Computed values

[HSE06-D3(BJ)//r2SCAN+rVV10 with a ωB97M-V cluster correction] α-cristobalite SiO2(101) with 4.9 single silanols per nm², etch step (*O)3SiF + PF5(g) → (*O)2SiF2 + *OPF4 (PF5 breaking the Si-O back bond), 1.63 nm² cell (remark: r2SCAN+rVV10 missed its lab check on barriers): activation barrier (from the adsorbed state) = 1.14 eV, transition-state energy (relative to the separated reactants) = 0.84 eV, reverse barrier = 0.33 eV, overall barrier (largest rise from any state to a later one) = 1.14 eV
[ωB97M-V//r2SCAN+rVV10] amorphous Al₂O₃ with 7.2 OH per 100 Å² of surface, reaction CF3COOH → O2CCF3* + H*, surface cell area 1.11 nm² (remark: r2SCAN+rVV10 missed its lab check on barriers; one patch of a glass that a learned potential made; other bonds change too; the slab has a lower form): activation barrier (from the adsorbed state) = 0.09 eV, transition-state energy (relative to the separated reactants) = -1.19 eV
[ωB97M-V//r2SCAN+rVV10] hydroxylated monoclinic-phase ZrO₂ (1̄11), bridging OH site density 4.5 per nm², reaction OH* + CF3COOH → O2CCF3* + H2O (surface group's replacement), 1.33 nm² supercell (remark: not checked against measurements; a barrierless path may exist; a higher saddle may lie on the way; a lower path may exist; the product isn't quite the equation's; the saddle covers only a later part of the step): activation barrier (from the start of the path) = 0.04 eV, transition-state energy (relative to the separated reactants) = -1.75 eV, reverse barrier (from the adsorbed products) = 0.25 eV, overall barrier (largest rise from any state to a later one, desorption included) = 0.99 eV
[rev-vdW-DF2//r2SCAN+rVV10] Si(001) 2×1 surface without co-adsorbates, reaction CH2* → CH* + H* (decomposition of an adsorbed fragment; the group's H moves to a surface Si atom that is two bonds from its site) bridging the two atoms of one dimer (Si and Si), 2.36 nm² supercell (remark: r2SCAN+rVV10 missed its lab check on barriers): activation barrier = 2.17 eV, reverse barrier = 1.63 eV
[rev-vdW-DF2//r2SCAN+rVV10] otherwise clean Si(001)-2×1 with one C atom in the nearest like top site not bonded to the site, reaction Cl* + H* → HCl(g) (recombinative desorption) at the two atoms of one dimer (Si-Cl and Si-H), 2.36 nm² supercell (remark: r2SCAN+rVV10 missed its lab check on barriers; no saddle was found): activation barrier = 2.68 eV
[r2SCAN+rVV10] hydrogenated amorphous silicon, with 10% H (modelled as H12Si108), reaction Si-Si + HF → Si-F + H-Si of one molecule with one Si-Si bond, at one 2.36 Å bond picked as typical, with the attacked Si bonded to 4 Si, and the leaving Si to 4 Si at angles of 88°, 102° and 111° to the bond (remark: barely checked against measurements; a learned potential made the glass; probably about 0.2 eV too low, to judge by coupled cluster on molecules; the highest of 2 saddles): activation barrier (from the molecule's lowest state beside the bond) = 1.01 eV
[optB88-vdW//r2SCAN+rVV10] TiN(111), with a full layer of O in the places of the next N, and H on one O in three, carrying the product of Mo(CO)6 → Mo(CO)5* + CO, reaction Mo(CO)5* + H2 → Mo(CO)4(H2)* + CO, surface cell area 0.93 nm² (remark: not checked against measurements; the ligand could probably leave far faster unaided; the precursor's own reaction is doubtful; the saddle may be that of another motion): activation barrier (from the adsorbed state) = 1.16 eV, transition-state energy (relative to the separated reactants) = 1.02 eV
[ωB97M-V//r2SCAN+rVV10] fluorinated (1̄11) surface of monoclinic HfO₂ with 18.3 F atoms per nm², ligand transfer F* + SiCl4 → Cl* + SiFCl3, which hands Cl to a top Hf atom (originally bonded to 5 F and 3 O; already with 2 Cl in place of as many F; already 2.8 Å from its original site), 1.31 nm² supercell (remark: r2SCAN+rVV10 missed its lab check on barriers; a higher saddle may lie on the way; the barrier may be largely the molecule's release from another site; the starting surface has a lower form; the surface is metastable, as it has a lower form): activation barrier (from the adsorbed state) = 1.16 eV, transition-state energy (relative to the separated reactants) = 0.45 eV, reverse barrier (from the adsorbed products) = 1.52 eV, overall barrier (largest rise from any state to a later one, desorption included) = 1.16 eV